Calculated properties

With PBEsol+DMFT, we obtain for AlGa2Ru3(010) (Cmmm) (film thickness 12.7 Å) a maximum dynamically screened moment of a d shell in the paramagnetic state of 0.239 Bohr magnetons, a maximum short-time (τ = 0) d-shell moment of 1.508 Bohr magnetons and a mass enhancement factor of 1.254. Calculations on Hf3Mo2Pd(010) (Cmmm) (film thickness 20.6 Å) with r2SCAN+SOC yield a D(E) averaged from about 0.2 eV below to about 0.2 eV above E_F of 0.965 states/eV per atom. Calculations on a neutral V_Cl center in gallium monochloride (C2/m) (supercell size: 32 atoms) with HSE06+D3(BJ) yield a calculated largest eigenvalue gap in the neighborhood of the Fermi level of 0.513 eV and a calculated ε(lowest unoccupied) − ε(highest occupied) of 0.000 eV. Calculations on a Sb_Se center (site 2 of 3) in ordered GeS0.25Se0.75 (Pc) (1 in every 12 substituted) with rVV10 yield a substitution energy E_sub of 1.56 eV. Calculations on In2Ni3(10-10) (P63/mmc) (film thickness 9.0 Å) with HSE06 yield an E_vac − E_F of 4.09 eV. Calculations on Rh5Pt7 (C2/m) with HSE06 yield a D(E) averaged from about 0.4 eV below to about 0.4 eV above E_F of 1.142 states/eV per atom. Calculations on Al2Ga2La3 (Immm) with r2SCAN yield a mean interatomic distance between aluminum and its 2 nearest neighbouring atoms of 2.568 angstrom. Calculations on the (100) surface of CaMgGa3 (I-4m2) (6.3 Å film) with r2SCAN (remark: doubtful: the cells may differ in a second way, such as a distortion that only some of them made, so their differences needn't come from the stated change) yield a D(E) averaged from about 0.2 eV below to about 0.2 eV above E_F of 0.660 states/eV per atom. With HSEsol+SOC, we obtain for a (11-20) film of AsCuMg (~8 Å thick, indexed on the ordered crystal's axes) (remark: doubtful: this k-mesh is coarse for a metal) an E_vac − E_VBM of 4.67 eV. Calculations on Al3Y4Zn3 (Amm2) with HSE06 yield a calculated E_g of 0.00 eV. With HSE06, we obtain for a neutral Se_Te center (site 2 of 2) in ordered CdSe0.2Te0.8 (I-4m2) (30-atom supercell, elemental reference states) (remark: doubtful: it includes the strain energy of another functional's geometry) an energy of formation of -0.30 eV. Calculations on a Pb_Ga center (4-fold site) in Au4Ba2Ga3Zn (C222) (1 in every 9 substituted) with r2SCAN+rVV10 yield a substitution energy E_sub of 0.25 eV.